Simulation summary

| crystal | symmetry | functional | states at the Fermi level [per eV per atom] |
|---|---|---|---|
| Ba-Sr-Cu-Al compound BaSrCuAl | R3m | r2SCAN+rVV10 | 0.93 |
| vanadium ruthenium germanide (VRuGe) | P-3m1 | DFT-r2SCAN | 0.64 |
| SrSnN | P4/nmm | DFT-r2SCAN | 0.18 |
| calcium copper arsenide (Ca2Cu2As3) | Cmcm | DFT-r2SCAN | 0.32 |
| lanthanum nickel zinc germanide (La2NiZn3Ge4) | P-4m2 | DFT-r2SCAN | 0.33 |
| CoLaPN | P4/nmm | DFT-r2SCAN | 0.38 |
| Au5GaAl | Imma | DFT-r2SCAN | 0.33 |
| aluminum telluride (Al3Te4) | R-3m | r2SCAN+rVV10 | 0.19 |
| Mg-Zr-Pd compound MgZr2Pd3 | P-3m1 | DFT-r2SCAN | 0.74 |
| Hf-Pt-Cu compound HfPt2Cu | Pmmn | DFT-r2SCAN | 0.37 |
| Fe-Sn compound Fe7Sn8 | P2/m | DFT-r2SCAN | 0.42 |
| chromium manganese phosphide (CrMnP) | P-62m | DFT-r2SCAN | 0.35 |
| HfIr3B4 | P63/m | DFT-r2SCAN | 0.29 |
| Ti-W-Fe compound Ti2WFe | P4/mmm | DFT-r2SCAN | 1.05 |
| Sc-Pd-Zn compound Sc2Pd9Zn | P4/mmm | DFT-r2SCAN | 0.77 |
| Hf2Rh | Fd-3m | DFT-r2SCAN | 0.81 |
| Mg-Pd-Ga compound MgPd6Ga | Cmmm | DFT-r2SCAN | 0.56 |
| Li-La-Bi compound LiLaBi2 | P4/nmm | r2SCAN+rVV10 | 0.32 |
| indium gallium selenide (InGa2Se4) | P-42m | r2SCAN+rVV10 | 0.33 |
| Ti-Mo-Ir compound Ti4MoIr5 | P4/mmm | DFT-r2SCAN | 0.82 |
| PtAgSb | F-43m | DFT-r2SCAN | 0.46 |
| LaPt9In2 | R-3m | DFT-r2SCAN | 0.50 |
| Hf-Zr-Au compound Hf2ZrAu6 | C2/m | DFT-r2SCAN | 0.52 |
| CaLa4Ir2 | Ima2 | DFT-r2SCAN | 0.89 |